First-principles data

1. PdAlO2 in R-3m: RPA on RPBE's orbitals, for r²SCAN's lowest face γ$_{RPA}$ 1.35 J m-2
2. tetragonal ZrIr$_{2}$Si$_{2}$ in P4/nmm, no. 129: DFT-r2SCAN formation enthalpy -1.01 eV/atom
3. MnCu48Sn15 in Fmm2: DFT-r2SCAN ρ 9.09 g/cc, energy relative to competing phases 32 meV per atom, energy of cohesion 3.71 eV/atom, N(E$_{F}$) 0.27 per eV per atom
4. monoclinic CaGe$_{4}$O$_{9}$ in C2, no. 5, neutral Ge vacancy: DFT-r2SCAN net magnetic moment of the vacancy supercell relative to the pristine supercell 0.00 μ_B
5. HoSc2Fe9 in R-3m, (11-26) surface: DFT-r2SCAN work function Φ 3.78 eV
6. hexagonal Cu$_{6}$ZnGe in P$\bar{6}$m2, no. 187: r²SCAN+rVV10 formation enthalpy -0.04 eV/atom
7. Ca4IrO6 in R-3c: r²SCAN+rVV10 formation enthalpy -2.65 eV/atom
8. rhombohedral ZnAlAsS in R3m, no. 160: DFT-r2SCAN (remark: no self-trapped carrier was found) stabilisation energy of the self-trapped hole relative to the delocalised hole 0.00 eV